orthorhombic NbRu₃Al₂ [Cmmm], point defect Nb_Ru[0] (14-fold site), 24-atom cell by PBEsol -> mean outward NN displacement Δr around the defect 0.032 angstrom, largest displacement magnitude among host-lattice atoms 0.203 angstrom
Tl2O [R-3m], sheet, 2 layers by HSE03 -> EA 3.80 eV